Relaxed structures from a DFT study of the gas-phase ligand exchange WO(C2H5)F3 + Zn(C2H5)2 → WO(C2H5)2F2 + Zn(C2H5)F

They can include metastable forms and fragments. Learned potentials proposed many of the starting structures.

A free molecule (4 C, 2 F, 10 H, 1 O and 1 W atoms, singlet), relaxed in ωB97X-D3(BJ):
18
pbc="F F F"
W -1.21 0.241 0.615
C -0.597 -1.795 0.604
H -1.387 -2.377 0.101
H -0.549 -2.133 1.652
C 0.751 -1.953 -0.1
H 0.701 -1.622 -1.15
H 1.542 -1.373 0.404
H 1.079 -3.006 -0.108
C -0.244 1.963 -0.176
H -0.098 2.673 0.655
H -0.935 2.429 -0.897
C 1.085 1.587 -0.834
H 0.938 0.881 -1.667
H 1.593 2.473 -1.247
H 1.778 1.125 -0.112
F -1.733 -0.074 -1.147
F -0.022 0.425 2.041
O -2.692 0.537 1.365

The products' complex (6 C, 3 F, 15 H, 1 O, 1 W and 1 Zn atoms, singlet), relaxed in ωB97X-D3(BJ):
27
pbc="F F F"
W -0.007 -0.487 1.924
C -2.059 -0.986 1.676
H -2.578 -0.151 1.18
H -2.347 -0.96 2.749
C -2.41 -2.328 1.047
H -2.053 -2.371 0.007
H -1.945 -3.158 1.599
H -3.5 -2.49 1.037
F 0.089 0.302 3.598
F -0.373 -0.579 -0.167
F -0.61 1.481 1.331
O 0.486 -2.062 2.233
Zn -0.52 1.337 -0.623
C 1.826 0.049 0.952
H 1.731 1.005 0.405
H 2.416 0.285 1.863
C 2.529 -1.003 0.103
H 2.719 -1.915 0.686
H 1.91 -1.281 -0.763
H 3.495 -0.63 -0.277
C -0.496 2.391 -2.261
H -0.464 3.459 -1.991
H -1.458 2.235 -2.779
C 0.671 2.035 -3.195
H 0.651 2.635 -4.121
H 1.649 2.214 -2.717
H 0.649 0.975 -3.495

The reactants' complex (6 C, 3 F, 15 H, 1 O, 1 W and 1 Zn atoms, singlet), relaxed in ωB97X-D3(BJ):
27
pbc="F F F"
W 1.52 -1.028 0.545
C 0.418 -1.076 2.356
H 0.163 -0.044 2.638
H 1.173 -1.424 3.083
C -0.811 -1.986 2.367
H -1.576 -1.633 1.66
H -0.553 -3.02 2.09
H -1.264 -2.01 3.371
F 2.849 -0.198 1.532
F -0.128 -1.153 -0.326
F 2.053 0.056 -0.926
O 2.056 -2.607 0.456
Zn -0.096 1.359 -1.344
C 0.048 1.936 0.537
H 0.859 1.444 1.113
H 0.401 2.983 0.508
C -1.27 1.86 1.323
H -2.047 2.485 0.853
H -1.675 0.835 1.358
H -1.169 2.208 2.367
C -0.402 0.966 -3.232
H 0.077 1.756 -3.838
H -1.483 1.051 -3.445
C 0.111 -0.414 -3.675
H -0.074 -0.604 -4.747
H 1.196 -0.516 -3.51
H -0.376 -1.229 -3.114
